TM run on intermetallic La2AuCu2 [P4/mbm, no. 127], Cd substituting for Cu (Cd_Cu), substitution level 1/12 (remark: doubtful: it includes the strain energy of another functional's geometry) finished: substitution energy E_sub = 0.20 eV
WC run on barium silver chromium telluride (BaAgCrTe3) [P21/m, no. 11], (001) face, slab thickness = 9.5 Å finished: maximum atom-resolved spin moment = 3.558 μ_B